Calculated properties

compound	symmetry	case	theory	mean nearest-neighbor separation [angstrom]	vertical distance between the top and bottom atoms [angstrom]	unit-cell parameter a [angstrom]	cell parameter along the b axis [angstrom]
ordered Sb2S1.5Te1.5	Cm	free-standing 2D crystal, 1-layer-thick film	PBE+D3(BJ)	2.754	7.342	4.058	7.017